Simulation summary

Co4 In1 Nb1 (F-43m) | r²SCAN | lead of parallel spins over the best other order: 15 meV per magnetic atom
O2 Pd1 Zn1(101) surface (P42/mmc) | r²SCAN (remark: may be polar) | surface energy: 1.41 J/m2
Hf3 N1 Re3 (Fd-3m) | r²SCAN | shear modulus: 131 GPa | Young's modulus: 333 GPa
Hf1 Pb2 Pd5 (I4/mmm) | r²SCAN | volume: 20.0 Å³/atom